1. YGaIn4N6 (P-3m1): DFT (LDA) (remark: doubtful: it includes the strain energy of another functional's geometry) ΔH_mix relative to YIn2N3 (P-3m1) and GaIn2N3 (P-3m1) 24.46 meV/atom